Calculated properties

| compound | functional | remark | result |
|---|---|---|---|
| surface reaction [Mo((CH3)3CN)(N(CH3)2)]_ad → [Mo(N(CH3)2)]_ad + [(CH3)3CN]_ad on the (110) facet of Mo | harmonic transition-state theory on r2SCAN+rVV10//rev-vdW-DF2 | the same calculation in rev-vdW-DF2 missed its lab check on barriers; no saddle was found on the path | log10(kf/s⁻¹) at 200 °C 10.7; log10(kf/s⁻¹) at 300 °C 11.3; log10(kf/s⁻¹) at 400 °C 11.7; log10(k_rev/s⁻¹) at 300 °C, per site at unit coverages 10.6 |
| conversion of adsorbed RuH2(PF3)4 and adsorbed hydrogen into adsorbed RuH(PF3)4 and adsorbed H2 on Ru(0001) | harmonic transition-state theory on rev-vdW-DF2 | this method missed its lab check on barriers; an adsorbed state has a lower form, perhaps behind a barrier; only an estimate, as no saddle converged | log10 k_fwd (s⁻¹ per site, unit coverages) at 200 °C 13.0; log10 k_fwd (s⁻¹ per site, unit coverages) at 300 °C 13.1; log10 k_fwd (s⁻¹ per site, unit coverages) at 400 °C 13.1 |